First-principles data

* LiTlZn2Br6 in C2/c: r2SCAN+rVV10 Zn–Br nearest-neighbor distance 2.38 Å, Li–Br nearest-neighbor distance 2.48 Å, Tl–Br nearest-neighbor distance 3.18 Å
* Ca2MgNi4P3 in P-4m2: DFT-r2SCAN average Bader charge of Ca 1.37 e, average Bader charge of Mg 1.53 e, average Bader charge of Ni -0.33 e, average Bader charge of P -0.99 e
* Sr3Pd8Pt in R-3m: DFT-r2SCAN ΔEf -0.58 eV atom⁻¹
* Sc2Fe3Co in P6_3/mmc: DFT-r2SCAN Fe–Co nearest-neighbor distance 2.48 Å, Sc–Fe nearest-neighbor distance 2.90 Å
* Ni3Fe(PO4)4 in Pm: DFT-HSE06 maximum absolute local magnetic moment on Fe (atomic-sphere integration) 4.01 μB, maximum absolute local magnetic moment on Ni (atomic-sphere integration) 1.14 μB, maximum absolute local magnetic moment on O (atomic-sphere integration) 0.11 μB
* FeZn5 in Cmmm: DFT-r2SCAN elastic constant C11 162 GPa, elastic constant C12 79.7 GPa, elastic constant C13 81.5 GPa, elastic constant C22 171 GPa, elastic constant C23 83.1 GPa, elastic constant C33 162 GPa
* YScRh2 in Fm-3m: DFT-r2SCAN Fermi-level DOS projected onto Y 4d orbitals (per eV per Y atom) 0.25, Fermi-level DOS projected onto Sc 3d orbitals (per eV per Sc atom) 0.26, Fermi-level DOS projected onto Rh 4d orbitals (per eV per Rh atom) 0.32
* LuU4O4S5 in I4/mmm: DFT-HSE06 computed VBM–CBM gap 0.00 eV
* K2TlCrI6 in R-3: r2SCAN+U+rVV10 CBM effective mass 3.40 mₑ
* Yb2CoFeO6 in C2/m: r2SCAN+U Vzz(Co) 3.03 ×10²¹ V/m², asymmetry parameter η of the Co EFG tensor 0.59, abs(CQ) for Co 30.8 MHz, highest nuclear quadrupole resonance frequency of cobalt 6.36 MHz, Vzz(Fe) -1.33 ×10²¹ V/m², asymmetry parameter η of the Fe EFG tensor 0.24
* MgMn2Rh3 in P4/mmm: DFT-r2SCAN volume per atom 14.1 Å^3/atom
* La3Cu2Sn4 in C2/m: DFT-r2SCAN absorptive part ε2 of the interband dielectric function averaged from 800 to 2500 nm 27